monoclinic ZnAsF5 (C2/c, monoclinic) by r2SCAN meta-GGA -> electron effective mass 4.30 m₀
triclinic C19H38O7 (P1, triclinic) by r²SCAN+rVV10 -> electron effective mass 1.70 m₀
CrWF6 (R-3) by r²SCAN+U -> electron effective mass 2.50 m₀
Li3Mg2ReO6 (C2/m) by r2SCAN meta-GGA -> electron effective mass 8.00 m₀
monoclinic Li3MnRhO6 (C2, monoclinic) by r²SCAN+U -> electron effective mass 6.10 m₀
NaTlB2Cl8 (R-3) by r²SCAN+rVV10 -> electron effective mass 2.20 m₀
monoclinic NaSr2AcO4 (P2/m, monoclinic) by r2SCAN meta-GGA -> electron effective mass 0.62 m₀
monoclinic K2TiOSe2 (C2/m, monoclinic) by r²SCAN+rVV10 -> electron effective mass 8.90 m₀